First-principles data

* ZnCdHfSnO6 [R3]: DFT-PBEsol mixing enthalpy with respect to R3 Zn2HfSnO6 and R3 Cd2HfSnO6 15.05 meV per atom, harmonic average of the effective mass of holes over crystal directions 2.119 m_0
* Ga2AlAs3 [P3m1], (11-20) surface, 8.1 Å film: DFT-HSE06 ionisation energy 5.55 eV
* InGaAsSb [P3m1], neutral missing As atom (next to 1 Ga and 3 In), relative to the pure elements, supercell of 32 atoms: DFT-PBE formation energy E_f 2.13 eV
* NiBr2, S-on-Br substitution in a sheet, 1 in every 24 substituted: DFT (LDA) net μ_spin per cell 23 μ_B, maximum spin magnetic moment on a single atom 1.304 μ_B